First-principles data

Si(100)-(2×1) passivated with one H per dimer atom (two per dimer), etch step (*Si)2(*SiH)SnF + HF(g) + H2O(g) → (*Si)(*SiH)SnF2 + *SiH + H2O(g) (HF breaking the Sn-Si back bond, with H2O as the proton's relay; Sn in place of the reacting Si atom), 1.18 nm² cell / transition-state theory on rev-vdW-DF2//r2SCAN+rVV10 (remark: r2SCAN+rVV10 missed its lab check on barriers) / log10 of the surface reaction rate constant in s⁻¹ at 25 °C, from the adsorbed state: -11.2 / log10 of the surface reaction rate constant in s⁻¹ at 250 °C, from the adsorbed state: -1.3 / log10 of the surface reaction rate constant in s⁻¹ at 600 °C, from the adsorbed state: 4.0
Si0.5Ge0.5(100)-(2×1) slab with every dimer atom bonded to a single Cl, etch step (*Si)SiCl3 + *Ge-Cl → *Si-*Ge + SiCl4(g) (SiCl4 leaving, with a neighbour's Cl; once the site has reacted with 2 Cl2), 1.22 nm² cell / transition-state theory on r2SCAN+rVV10 (remark: this method missed its lab check on barriers; includes the strain of a crowded layer; one random arrangement of the alloy) / lg(k/s⁻¹) for passage over the barrier at 25 °C: 4.1 / lg(k/s⁻¹) for passage over the barrier at 250 °C: 8.0 / lg(k/s⁻¹) for passage over the barrier at 600 °C: 10.0
α-cristobalite SiO2(101) surface with a single-silanol density of 4.9 nm⁻², reaction O-Si(nPr)Cl2* + H2O + H2O → O-Si(nPr)Cl(OH)* + HCl + H2O (co-reactant's ligand exchange; following O-H* + Si(nPr)Cl3 → O-Si(nPr)Cl2* + HCl; the grafted Si is bonded to one O of the surface), 1.63 nm² cell / transition-state theory on HSE06-D3(BJ)//r2SCAN+rVV10 (remark: r2SCAN+rVV10 missed its lab check on barriers; a higher saddle may lie on the way; a lower path may exist) / log10 of the surface reaction rate constant in s⁻¹, starting from the adsorbed state, at 100 °C: 1.0 / log10 of the surface reaction rate constant in s⁻¹, starting from the adsorbed state, at 200 °C: 3.7 / log10 of the surface reaction rate constant in s⁻¹, starting from the adsorbed state, at 300 °C: 5.4 / log10 of the surface reaction rate constant in s⁻¹, starting from the adsorbed state, at 400 °C: 6.7